DFT results

single Pb atom adsorbed on clean TiN(111) with Ti as the outermost layer / transition-state theory on rev-vdW-DF2 (remark: the same calculation in r2SCAN+rVV10 missed its lab check on barriers; the search for paths was incomplete; a saddle lies slightly off the traced path; the program warned about an electronic state) / k_hop per path along the easiest direction (T = 25 °C) 4.5e+10 s⁻¹
single Na adatom supported on a MoSe₂ monolayer sheet / transition-state theory on rev-vdW-DF2 with r2SCAN+rVV10's prefactor (remark: the same calculation in r2SCAN+rVV10 missed its lab check on barriers; only a scale, as the barrier is under 3 kT) / k_hop per path along the easiest direction (T = 25 °C) 2.3e+11 s⁻¹ / k_hop per path along the easiest direction (T = 100 °C) 3.8e+11 s⁻¹ / k_hop per path along the easiest direction (T = 250 °C) 6.6e+11 s⁻¹ / k_hop per path along the easiest direction (T = 400 °C) 8.9e+11 s⁻¹
lone Zn adatom on the bare (010) face of NiSi (space group No. 62 in the Pnma setting, b shortest) / transition-state theory on RPBE with r2SCAN+rVV10's prefactor (remark: the same calculation in r2SCAN+rVV10 missed its lab check on barriers; probably depends on the cell's size; the thin slab distorts; the surface is metastable, as it has a lower form) / k_hop per path along the easiest direction (T = 25 °C) 7.3e+07 s⁻¹ / k_hop per path along the easiest direction (T = 100 °C) 5.9e+08 s⁻¹ / k_hop per path along the easiest direction (T = 250 °C) 6.3e+09 s⁻¹ / k_hop per path along the easiest direction (T = 400 °C) 2.4e+10 s⁻¹
single V adatom supported on a WSe₂ monolayer sheet / transition-state theory on rev-vdW-DF2 with r2SCAN+rVV10's prefactor (remark: the same calculation in r2SCAN+rVV10 missed its lab check on barriers) / k_hop per path along the easiest direction (T = 25 °C) 2500 s⁻¹ / k_hop per path along the easiest direction (T = 100 °C) 210000 s⁻¹ / k_hop per path along the easiest direction (T = 250 °C) 3.3e+07 s⁻¹ / k_hop per path along the easiest direction (T = 400 °C) 5.5e+08 s⁻¹
Au/Ni(111) (single adatom, 1.5% biaxial compression) / transition-state theory on r2SCAN+rVV10 with RPBE's prefactor (remark: not checked against measurements; only a scale, as the barrier is under 3 kT) / k_hop per path along the easiest direction (T = 100 °C) 6.5e+10 s⁻¹ / k_hop per path along the easiest direction (T = 250 °C) 1.4e+11 s⁻¹ / k_hop per path along the easiest direction (T = 400 °C) 2.2e+11 s⁻¹
Fe adatom on Pt(100) / transition-state theory on r2SCAN+rVV10 (remark: this method missed its lab check on barriers) / k_hop per path along the easiest direction (T = 25 °C) 5.8e-10 s⁻¹ / k_hop per path along the easiest direction (T = 100 °C) 1.4e-05 s⁻¹ / k_hop per path along the easiest direction (T = 250 °C) 1.5 s⁻¹ / k_hop per path along the easiest direction (T = 400 °C) 900 s⁻¹
single adsorbed gold atom on (111)-oriented silver strained 3% in biaxial tension / transition-state theory on RPBE with r2SCAN+rVV10's prefactor (remark: not checked against measurements) / k_hop per path along the easiest direction (T = 25 °C) 4.4e+10 s⁻¹
O adatom on Rh(100) / transition-state theory on r2SCAN+rVV10 (remark: this method missed its lab check on barriers; the program warned about an electronic state) / k_hop per path along the easiest direction (T = 25 °C) 7.8e+07 s⁻¹ / k_hop per path along the easiest direction (T = 100 °C) 6.3e+08 s⁻¹ / k_hop per path along the easiest direction (T = 250 °C) 6.6e+09 s⁻¹ / k_hop per path along the easiest direction (T = 400 °C) 2.4e+10 s⁻¹
lone Mo adatom on biaxially stretched single-layer WS₂ (1.5% tensile strain) / transition-state theory on rev-vdW-DF2 with r2SCAN+rVV10's prefactor (remark: the same calculation in r2SCAN+rVV10 missed its lab check on barriers; the adatom is metastable, as it's lower once it enters or rearranges the surface; assumes that the spin changes freely along the path; functionals disagree on its spin) / k_hop per path along the easiest direction (T = 25 °C) 60000 s⁻¹ / k_hop per path along the easiest direction (T = 100 °C) 1.9e+06 s⁻¹ / k_hop per path along the easiest direction (T = 250 °C) 1e+08 s⁻¹ / k_hop per path along the easiest direction (T = 400 °C) 9.1e+08 s⁻¹
one adsorbed V atom on the bare (100) surface of TaC / transition-state theory on r2SCAN+rVV10 (remark: this method missed its lab check on barriers) / k_hop per path along the easiest direction (T = 25 °C) 1.8e+07 s⁻¹ / k_hop per path along the easiest direction (T = 100 °C) 1.5e+08 s⁻¹ / k_hop per path along the easiest direction (T = 250 °C) 1.7e+09 s⁻¹ / k_hop per path along the easiest direction (T = 400 °C) 6.3e+09 s⁻¹
single Co adatom on Cr-substituted Cu(111) (Cr in 1/4 of the top layer) / transition-state theory on RPBE with PBEsol's prefactor (remark: not checked against measurements; functionals disagree on its spin; the added element's arrangement is assumed; only a scale, as the barrier is under 3 kT) / k_hop per path along the easiest direction (T = 400 °C) 7.4e+10 s⁻¹
one adsorbed Ge atom on the bare (110) surface of InP / transition-state theory on HSE06//r2SCAN+rVV10 with r2SCAN+rVV10's prefactor (remark: the same calculation in r2SCAN+rVV10 missed its lab check on barriers) / k_hop per path along the easiest direction (T = 25 °C) 6.4e+06 s⁻¹ / k_hop per path along the easiest direction (T = 100 °C) 8.8e+07 s⁻¹ / k_hop per path along the easiest direction (T = 250 °C) 1.7e+09 s⁻¹ / k_hop per path along the easiest direction (T = 400 °C) 9.1e+09 s⁻¹
a single Fe adatom on bare AlN(10-10) / transition-state theory on HSE06//r2SCAN+rVV10 with r2SCAN+rVV10's prefactor (remark: the same calculation in r2SCAN+rVV10 missed its lab check on barriers) / k_hop per path along the easiest direction (T = 25 °C) 230000 s⁻¹ / k_hop per path along the easiest direction (T = 100 °C) 6e+06 s⁻¹ / k_hop per path along the easiest direction (T = 250 °C) 2.5e+08 s⁻¹ / k_hop per path along the easiest direction (T = 400 °C) 1.9e+09 s⁻¹
Au/Ru(0001) (single adatom, 3% biaxial compression) / transition-state theory on PBEsol with r2SCAN+rVV10's prefactor (remark: not checked against measurements) / k_hop per path along the easiest direction (T = 25 °C) 2e+10 s⁻¹ / k_hop per path along the easiest direction (T = 100 °C) 4.3e+10 s⁻¹
single adsorbed titanium atom on (110)-oriented molybdenum strained 1.5% in biaxial tension / transition-state theory on RPBE with r2SCAN+rVV10's prefactor (remark: not checked against measurements) / k_hop per path along the easiest direction (T = 25 °C) 8.9e+06 s⁻¹ / k_hop per path along the easiest direction (T = 100 °C) 1.1e+08 s⁻¹ / k_hop per path along the easiest direction (T = 250 °C) 2.1e+09 s⁻¹ / k_hop per path along the easiest direction (T = 400 °C) 1.1e+10 s⁻¹
a single In adatom on Ir(100) / transition-state theory on RPBE with r2SCAN+rVV10's prefactor (remark: the same calculation in r2SCAN+rVV10 missed its lab check on barriers) / k_hop per path along the easiest direction (T = 25 °C) 860000 s⁻¹ / k_hop per path along the easiest direction (T = 100 °C) 1.9e+07 s⁻¹ / k_hop per path along the easiest direction (T = 250 °C) 6.3e+08 s⁻¹ / k_hop per path along the easiest direction (T = 400 °C) 4.4e+09 s⁻¹
F adatom on W(211) / transition-state theory on r2SCAN+rVV10 with PBEsol's prefactor (remark: this method missed its lab check on barriers; the program warned about an electronic state; the slab's magnetism may be an artefact) / k_hop per path along the easiest direction (T = 25 °C) 6e+06 s⁻¹ / k_hop per path along the easiest direction (T = 100 °C) 9.9e+07 s⁻¹ / k_hop per path along the easiest direction (T = 250 °C) 2.4e+09 s⁻¹ / k_hop per path along the easiest direction (T = 400 °C) 1.4e+10 s⁻¹
a single Cl adatom on bare CoSi2(111), ending in a Si-Co-Si trilayer / transition-state theory on rev-vdW-DF2 with r2SCAN+rVV10's prefactor (remark: the same calculation in r2SCAN+rVV10 missed its lab check on barriers; only a scale, as the barrier is under 3 kT) / k_hop per path along the easiest direction (T = 400 °C) 3e+11 s⁻¹
a single Mn adatom on Ta(110) under 1.5% of biaxial tension / transition-state theory on PBEsol with r2SCAN+rVV10's prefactor (remark: not checked against measurements) / k_hop per path along the easiest direction (T = 25 °C) 160000 s⁻¹ / k_hop per path along the easiest direction (T = 100 °C) 4.5e+06 s⁻¹ / k_hop per path along the easiest direction (T = 250 °C) 2e+08 s⁻¹ / k_hop per path along the easiest direction (T = 400 °C) 1.7e+09 s⁻¹
In adatom on Pd(111) / transition-state theory on r2SCAN+rVV10 with PBEsol's prefactor (remark: this method missed its lab check on barriers; the slab's magnetism may be an artefact) / k_hop per path along the easiest direction (T = 25 °C) 2.5e+10 s⁻¹ / k_hop per path along the easiest direction (T = 100 °C) 5.6e+10 s⁻¹
single-atom Pd on H-saturated diamond(111) (one H per top-layer C) / transition-state theory on r2SCAN+rVV10 (remark: this method missed its lab check on barriers; only a scale, as the barrier is under 3 kT) / k_hop per path along the easiest direction (T = 25 °C) 1.4e+11 s⁻¹ / k_hop per path along the easiest direction (T = 100 °C) 2e+11 s⁻¹ / k_hop per path along the easiest direction (T = 250 °C) 3.2e+11 s⁻¹ / k_hop per path along the easiest direction (T = 400 °C) 4.1e+11 s⁻¹
a single Mg adatom on Os(0001) / transition-state theory on RPBE with r2SCAN+rVV10's prefactor (remark: the same calculation in r2SCAN+rVV10 missed its lab check on barriers; only a scale, as the barrier is under 3 kT) / k_hop per path along the easiest direction (T = 100 °C) 1.7e+11 s⁻¹ / k_hop per path along the easiest direction (T = 250 °C) 3.8e+11 s⁻¹ / k_hop per path along the easiest direction (T = 400 °C) 5.9e+11 s⁻¹
single Ti atom adsorbed on clean WC(0001) with W as the outermost layer / transition-state theory on r2SCAN+rVV10 (remark: this method missed its lab check on barriers) / k_hop per path along the easiest direction (T = 25 °C) 3.1e+09 s⁻¹ / k_hop per path along the easiest direction (T = 100 °C) 1.2e+10 s⁻¹ / k_hop per path along the easiest direction (T = 250 °C) 5.4e+10 s⁻¹
a single Sb adatom on bare tetragonal W2N(001), of the β-Mo2N type / transition-state theory on rev-vdW-DF2 (remark: the same calculation in r2SCAN+rVV10 missed its lab check on barriers; the surface is metastable, as it has a lower form) / k_hop per path along the easiest direction (T = 25 °C) 2.3e-17 s⁻¹ / k_hop per path along the easiest direction (T = 100 °C) 1.7e-11 s⁻¹ / k_hop per path along the easiest direction (T = 250 °C) 8.7e-05 s⁻¹ / k_hop per path along the easiest direction (T = 400 °C) 0.46 s⁻¹
isolated Zn atom on Cl–Si(111) with one Cl bonded to every outermost Si atom / transition-state theory on r2SCAN+rVV10 (remark: this method missed its lab check on barriers; a barrier under about 0.01 eV isn't resolved; the prefactor is assumed, and may be tenfold off; only a scale, as the barrier is under 3 kT) / k_hop per path along the easiest direction (T = 25 °C) 4.4e+12 s⁻¹ / k_hop per path along the easiest direction (T = 100 °C) 5.9e+12 s⁻¹ / k_hop per path along the easiest direction (T = 250 °C) 8.9e+12 s⁻¹ / k_hop per path along the easiest direction (T = 400 °C) 1.2e+13 s⁻¹
Au adatom on Al(100) / transition-state theory on RPBE with r2SCAN+rVV10's prefactor (remark: the same calculation in r2SCAN+rVV10 missed its lab check on barriers) / k_hop per path along the easiest direction (T = 25 °C) 0.81 s⁻¹ / k_hop per path along the easiest direction (T = 100 °C) 270 s⁻¹ / k_hop per path along the easiest direction (T = 250 °C) 210000 s⁻¹ / k_hop per path along the easiest direction (T = 400 °C) 8.1e+06 s⁻¹
one adsorbed Hf atom on the bare (100) surface of MgO / transition-state theory on r2SCAN+rVV10 (remark: this method missed its lab check on barriers; assumes that the spin changes freely along the path) / k_hop per path along the easiest direction (T = 25 °C) 0.0084 s⁻¹ / k_hop per path along the easiest direction (T = 100 °C) 6.2 s⁻¹ / k_hop per path along the easiest direction (T = 250 °C) 12000 s⁻¹ / k_hop per path along the easiest direction (T = 400 °C) 750000 s⁻¹
a single Cl adatom on bare GaAs(110) / transition-state theory on r2SCAN+rVV10 (remark: this method missed its lab check on barriers) / k_hop per path along the easiest direction (T = 25 °C) 60 s⁻¹ / k_hop per path along the easiest direction (T = 100 °C) 8400 s⁻¹ / k_hop per path along the easiest direction (T = 250 °C) 2.4e+06 s⁻¹ / k_hop per path along the easiest direction (T = 400 °C) 5.4e+07 s⁻¹
single Si adatom on 4H-SiC(0001), with one H on each top Si atom / transition-state theory on HSE06//r2SCAN+rVV10 (remark: the same calculation in r2SCAN+rVV10 missed its lab check on barriers; the adatom is metastable, as it's lower once it enters or rearranges the surface; it has partly or wholly broken a bond of the surface; the prefactor is assumed, and may be tenfold off) / k_hop per path along the easiest direction (T = 25 °C) 3.4e-09 s⁻¹ / k_hop per path along the easiest direction (T = 100 °C) 7.9e-05 s⁻¹ / k_hop per path along the easiest direction (T = 250 °C) 8.3 s⁻¹ / k_hop per path along the easiest direction (T = 400 °C) 5400 s⁻¹
a single Pt adatom on Au(111) under 3% of biaxial compression / transition-state theory on PBEsol with r2SCAN+rVV10's prefactor (remark: not checked against measurements; only a scale, as the barrier is under 3 kT) / k_hop per path along the easiest direction (T = 100 °C) 1.4e+11 s⁻¹ / k_hop per path along the easiest direction (T = 250 °C) 3e+11 s⁻¹ / k_hop per path along the easiest direction (T = 400 °C) 4.6e+11 s⁻¹
a single Ge adatom on monolayer MoTe2 / transition-state theory on rev-vdW-DF2 with r2SCAN+rVV10's prefactor (remark: the same calculation in r2SCAN+rVV10 missed its lab check on barriers; functionals disagree on its spin) / k_hop per path along the easiest direction (T = 25 °C) 9.8e+09 s⁻¹
isolated Na adatom on clean β-Mo₂N(001) / transition-state theory on rev-vdW-DF2 (remark: the same calculation in r2SCAN+rVV10 missed its lab check on barriers; only a scale, as the barrier is under 3 kT) / k_hop per path along the easiest direction (T = 250 °C) 1.2e+11 s⁻¹ / k_hop per path along the easiest direction (T = 400 °C) 2.3e+11 s⁻¹